Computed values

We ran r2SCAN+U on K2NaCeCl6 (P21/c) and found that its energy separation to the next valence band of the same spin is 0.00 eV and its ΔE to VB top of opposite spin is 2.29 eV.
When Cu2WO5 (C2/m) is calculated with r²SCAN, the energy separation to the next valence band of the same spin is 0.03 eV.
We ran r²SCAN on NaCuCd2F8 (Cmmm) and found that its energy separation to the next valence band of the same spin is 0.00 eV.
We ran r2SCAN+rVV10 on Rb2Ag2NpTe4 (C2/m) and found that its energy separation to the next valence band of the same spin is 0.36 eV.